Calculations on Ag₂SiSe₂S (Cmc2₁) with RS-DDH yield a theoretical minimum vertical band gap of 2.148 eV.